Simulation summary

PET-OMat-S (machine-learned potential) predicts that NaAsSe3 in C2/m, monoclinic (remark: doubtful: it relaxed to a cell whose proportions differ from the given one's by over 8%; without LO-TO splitting) has a highest optical phonon frequency at Γ of 258 cm^-1.
PBEsol gives Ru3ZrSi2 in P-3m1, trigonal a formation energy per atom of -0.7 eV atom⁻¹.
PBE0 gives ZnSe (zinc selenide) in P4_2/mnm, tetragonal a theoretical VBM–CBM gap of 3.2 eV. As measured, ZnSe (phase not stated) has a band gap of 2.8 eV (77 K).
vdW-DF3-opt1 predicts that TiAuSi2 in P4/mmm, tetragonal (at the lattice parameters of TiAuAl2) has a theoretical VBM–CBM gap of 0.0 eV.